Computed values

| crystal | space group | functional | remark | result | experimental value |
|---|---|---|---|---|---|
| HfCo | Immm, No. 71 | r2SCAN | - | resistivity × MFP, worst axis 47.8 ×10⁻¹⁶ Ω m² | - |
| Ce$_3$Al$_4$Si$_6$ | P$\bar{3}$m1, No. 164 | r2SCAN | - | electronic density of states at the Fermi level N(E$_F$) 0.43 per eV per atom | - |
| AgPd2Te6 | C2/m | r2SCAN+rVV10 | - | optical absorption per unit volume of a small spherical particle in water between 400 and 700 nm 22 μm²/μm³; optical absorption per unit volume of a small spherical particle in water between 700 and 1350 nm 5.7 μm²/μm³ | - |
| Ti$_8$FeAu$_3$ | P4/mmm, No. 123 | r2SCAN | - | nearest-neighbour bond length d(Ti–Fe) 2.57 Å; smallest titanium–titanium separation d$_{min}$ 2.81 Å; nearest-neighbour bond length d(Ti–Au) 2.84 Å | - |
| CsBiHgTe$_3$ | Cmcm, No. 63 | r2SCAN shifted to the HSE06 gap with spin–orbit coupling | - | refractive index at 589 nm for light polarized along a 4.35; index of refraction for b-polarized light (589 nm) 3.82; n (E ∥ c, λ = 589 nm) 3.20 | - |
| RbMoF$_4$ | P2$_1$/c, No. 14 | r2SCAN+U | - | magnetization M 0.00 Bohr magnetons per atom | - |
| Sm2O2(CO3) | Cmcm | r2SCAN shifted to the HSE06 gap | 4f levels left out | photon energy at which the direct absorption coefficient reaches 1 μm⁻¹ 6.16 eV; calculated absorption onset relative to the band gap 0.45 eV; photon energy at which the direct absorption coefficient reaches 10 μm⁻¹ 6.97 eV; direct absorption coefficient at 589 nm 0.00 per μm; maximum theoretical PV efficiency for a 0.5-micrometer-thick absorber (direct absorption only) 0.0 % | - |
| La$_4$Cu$_2$N | C2/m, No. 12 | r2SCAN | - | nearest-neighbour bond length d(La–N) 2.57 Å; smallest copper–copper separation d$_{min}$ 2.64 Å | - |
| Cs9InO4 | I4/mcm | r2SCAN+rVV10 | - | occupation n_2p per O atom 5.2; O 2p-band center vs. E$_F$ (occupied states) -2.93 eV | - |
| C$_{16}$H$_{16}$CuO$_4$ | P$\bar{1}$, No. 2 | r2SCAN+rVV10 | - | hole effective mass at 3° from the a axis 4.2 m0; hole eff. mass (11° from [01$\bar{1}$]) 19 m0 | - |
| KNd(SO$_4$)$_2$·H$_2$O | P2$_1$/c, No. 14 | r2SCAN | - | VB1–VB2 splitting 0.00 eV | - |
| ThSe$_2$Br$_2$ | C2/m, No. 12 | r2SCAN+rVV10 | - | bulk elastic modulus 18 GPa | - |
| Ca2HfTiO6 | P21/c | r2SCAN | - | elastic constant C$_{46}$ 5.3 GPa | - |
| CeCo₉Ga₄ | I4/mcm, #140 | r2SCAN | - | smallest cobalt–cobalt separation d$_{min}$ 2.34 Å; nearest-neighbour bond length d(Co–Ga) 2.41 Å; nearest-neighbour bond length d(Ce–Ga) 3.27 Å | - |
| CsReO$_4$ | Pnma, No. 62 | r2SCAN | - | V$_{zz}$ at the Cs nucleus -5.54 ×10²¹ V/m²; quadrupole asymmetry parameter for cesium 0.29; Cs quadrupolar coupling constant C$_Q$ (absolute value) 0.459 MHz; position of the highest-frequency peak in the cesium NQR spectrum 0.098 MHz; V$_{zz}$ at the Re nucleus -0.53 ×10²¹ V/m²; quadrupole asymmetry parameter for rhenium 0.76 | - |
| CdSbO$_2$I | P2$_1$/m, No. 11 | r2SCAN shifted to the HSE06 gap | - | long-wavelength refractive index 2.30; ε$_∞$ 5.30; real refractive index (589 nm) 2.44; birefringence in the long-wavelength limit 0.082; 589 nm birefringence 0.131; photon energy at which the direct absorption coefficient reaches 1 μm⁻¹ 2.77 eV | - |
| LaMo$_6$Te$_8$ | R$\bar{3}$, No. 148 | r2SCAN+rVV10 | - | reflectance at a wavelength of 450 nm 45 %; reflectance at a wavelength of 550 nm 45 %; reflectance at a wavelength of 633 nm 43 %; reflectance at a wavelength of 650 nm 44 % | - |
| Nb$_3$Mo$_3$Al$_2$ | R32, No. 155 | r2SCAN | - | L* value 79; a* 2; b* -1; chroma C* 2 | - |
| La$_3$BiO$_6$ | R$\bar{3}$, No. 148 | r2SCAN | - | mean Bader effective charge Q$_B$ of La 2.12 e; mean Bader effective charge Q$_B$ of Bi 1.86 e; mean Bader effective charge Q$_B$ of O -1.37 e | - |
| Ba$_9$Y$_2$Si$_6$O$_{24}$ | R$\bar{3}$, No. 148 | r2SCAN | - | modulus of rigidity 47.8 GPa; tensile modulus 120 GPa; lateral contraction ratio ν 0.25; density 5.05 g/cc; B 80.3 GPa; A^U 0.21 | - |
| Y$_2$AuGa | P2$_1$/m, No. 11 | r2SCAN | - | DOS(E$_F$) (with SOC) 0.39 per eV per atom | - |
| EuZn(OH)4·H2O | P-1 | HSE06 | - | calculated bandgap energy 1.17 eV | - |
| Na$_4$Cd$_3$PaO$_8$ | R$\bar{3}$m, No. 166 | r2SCAN | - | μ_0M_s 0.055 T; spin polarization at E$_F$ -100 % | - |
| V$_2$O$_3$ | P1, No. 1 | HSE06 | - | highest V on-site moment magnitude within atom-centered spheres 1.50 μ_B | V2O3 (monoclinic): ordered moment 1.2 μB (for V, low-temperature phase) |
| Sc$_2$ZnAl$_3$ | P6$_3$/mmc, No. 194 | r2SCAN | - | d ln M/d ln V 3.94; B 92.2 GPa | - |
| CsBa$_2$YBr$_8$ | P2/m, No. 10 | HSE06 | - | calculated smallest direct band-gap energy E$_g$,dir 5.08 eV; calculated band gap including spin-orbit coupling 4.77 eV | - |
| Pd5Cu4In | P4/mmm | r2SCAN | - | nearest-neighbour bond length d(Pd–Cu) 2.58 Å; nearest-neighbour bond length d(Pd–In) 2.75 Å | - |
| Nb$_5$Bi$_4$ | I4/m, No. 87 | r2SCAN | - | mean Bader effective charge Q$_B$ of Nb 0.56 e; mean Bader effective charge Q$_B$ of Bi -0.70 e | - |
| YIn(AsO$_4$)$_2$ | I$\bar{4}$m2, No. 119 | HSE06 | - | calculated smallest direct band-gap energy E$_g$,dir 4.50 eV; calculated band gap including spin-orbit coupling 4.50 eV | - |
| La$_3$Mg$_3$In$_8$ | Immm, No. 71 | r2SCAN | - | electronic density of states at the Fermi level N(E$_F$) 0.37 per eV per atom | - |
| C$_7$H$_{17}$Br$_2$MnNO$_4$ | P2$_1$, No. 4 | r2SCAN+rVV10 | - | nearest-neighbour bond length d(H–O) 0.98 Å; nearest-neighbour bond length d(N–H) 1.03 Å; nearest-neighbour bond length d(H–C) 1.09 Å; nearest-neighbour bond length d(C–O) 1.25 Å; nearest-neighbour bond length d(Mn–O) 2.15 Å; nearest-neighbour bond length d(H–Br) 2.29 Å | - |
| NaGaCr$_4$S$_8$ | F$\bar{4}$3m, No. 216 | r2SCAN | - | electron effective mass m$_n$* (density of states) 0.47 m0; effective DOS N$_c$ (T = 300 K) 8.1e+18 cm^-3; ΔE to next CB (same spin) 0.34 eV; hole mass 4.5 m0; density of states effective mass of holes 10 m0; effective density of states at the valence band edge at 300 K 7.9e+20 cm^-3 | - |